DFT results

Crystal  Space group  Theory  HSE06 direct–fundamental gap difference including SOC [eV]  Decrease in the HSE06 bandgap on including SOC [eV]
SrCuTeF  P4/nmm  HSE06 with spin-orbit coupling  0.00  0.21